Simulation summary

| Formula | Case | Method | Remark | Result |
|---|---|---|---|---|
| a-SiO$_{2}$ (4.1 OH/nm²) | surface O atom (bonded to 2 Si, and to Hf of the adsorbate; 2.3 Å below the adsorbate-free surface's top heavy atom) beside intact adsorbed Hf(OMe)4, surface coverage 0.69 nm⁻² | HSE06 ΔSCF on r2SCAN+rVV10 geometries | its lab check passed, but had no case like this; one small patch, and a learned potential made the glass; the surface is metastable, as it has a lower form | core-level O 1s binding energy (from the vacuum level of the adsorbate-free surface, calibrated to one measured line) 538.32 eV; core-level O 1s binding-energy shift (relative to the substrate's own line) 0.15 eV |
| a-Al$_{2}$O$_{3}$ (7.2 OH/nm²) | O atom (bonded to H and S; donating an H bond to O) of intact adsorbed MeSO3H, surface coverage 0.90 nm⁻² | HSE06 ΔSCF on r2SCAN+rVV10 geometries | its lab check passed, but had no case like this; one small patch, and a learned potential made the glass; the surface is metastable, as it has a lower form; at best metastable, as a reacted form is lower | core-level O 1s binding energy (from the vacuum level of the adsorbate-free surface, calibrated to one measured line) 538.65 eV; core-level O 1s binding-energy shift (relative to the substrate's own line) 2.66 eV |
| bare C54-TiSi2(001) | O atom (bonded to Ru, and to Ti of the surface; one of 2 alike) of intact adsorbed RuO4, coverage 0.64 per nm² | RPBE ΔSCF on r2SCAN+rVV10 geometries | its lab check passed, but had no case like this; the thin slab distorts; the surface is metastable, as it has a lower form; partly dissociated, with a bond stretched by over 18%; at best metastable, as a reacted form is lower; a bond of the surface opens | core-level O 1s binding energy (from the Fermi level, calibrated to one measured line) 529.30 eV |
| m-ZrO$_{2}$(010) with TiN(001) top and bottom electrodes and 5.5 additional O atoms per nm² | O atom (bonded to 4 Zr at 2.13 to 2.34 Å; 4.5 Å into the monoclinic ZrO2(010) from the electrode's outer plane) in a stack | PBEsol ΔSCF on r2SCAN geometries | atoms' shifts narrowly missed their lab check; one small model of the interface; the oxide's binding energies are probably too high | core-level O 1s binding energy (from the Fermi level, calibrated to one measured line) 530.91 eV |
| β-Si$_{3}$N$_{4}$ (0001) facet functionalized with NH$_{2}$ at 6.0/nm² and NH at 6.0/nm² | O atom (in C5H13O2Si; bonded to C and Si; one of 2 alike) of the adsorbed product of the step N-H* + Si(nPr)(OMe)3 → N-Si(nPr)(OMe)2* + MeOH, surface coverage 0.67 nm⁻² | HSE06 ΔSCF on r2SCAN+rVV10 geometries | its lab check passed, but had no case like this; the product may have lower forms | core-level O 1s binding energy (from the vacuum level of the adsorbate-free surface, calibrated to one measured line) 536.33 eV |
| a-InGaZnO$_{4}$ (6.9 OH/nm²) | O atom (in HMoO3; bonded to H and Mo; accepting an H bond from O, donating an H bond to O) of the adsorbed product of the step O-MoO2Cl* + H2O → O-MoO2(OH)* + HCl (earlier: MoO2Cl2 binds at O-H and loses Cl as HCl), surface coverage 0.86 nm⁻² | r2SCAN ΔSCF on r2SCAN+rVV10 geometries | its lab check passed, but had no case like this; one small patch, and a learned potential made the glass; the surface is metastable, as it has a lower form; the product may have lower forms | core-level O 1s binding energy (from the vacuum level of the adsorbate-free surface, calibrated to one measured line) 536.47 eV; core-level O 1s binding-energy shift (relative to the substrate's own line) 1.92 eV; initial-state part of the O 1s shift (relative to the substrate's own line) 1.20 eV; final-state (screening) part of the O 1s shift (relative to the substrate's own line) 0.72 eV |
| TiN(001)–amorphous HfO$_{2}$–TiN(001) junction with O added at an areal density of 5.2 nm⁻² | O atom (bonded to 1 Ti at 1.80 Å and 2 Hf at 2.08 to 2.21 Å; bonded to the added Ti; 3.9 Å into the amorphous HfO2 from the electrode's outer plane) at Ti on Hf's site (2.6 Å into the amorphous HfO2 from the electrode's outer plane) in a stack | r2SCAN ΔSCF | atoms' shifts narrowly missed their lab check; one small model of the interface; the stack has a lower, rebuilt form; the oxide's binding energies are probably too high | core-level O 1s binding energy (from the Fermi level, calibrated to one measured line) 529.67 eV |
| hydroxylated (-111) surface of monoclinic HfO$_{2}$ with 2.3 terminal and 2.3 bridging OH groups per nm² | surface O atom (bonded to Hf, and to Hf of the adsorbate; accepting an H bond from O; level with the adsorbate-free surface's top heavy atom) beside the adsorbed product of the step O-Hf(C5H5)(NMe2)2* + O3 → O-Hf(C5H5)(NMe2)(NMeCH2-OOOH)* (earlier: HfCp(NMe2)3 binds at O-H and loses NMe2 as HNMe2), surface coverage 0.76 nm⁻² | PBEsol ΔSCF on r2SCAN+rVV10 geometries | its lab check passed, but had no case like this; the product may have lower forms | core-level O 1s binding energy (from the vacuum level of the adsorbate-free surface, calibrated to one measured line) 534.89 eV; core-level O 1s binding-energy shift (relative to the substrate's own line) -0.46 eV |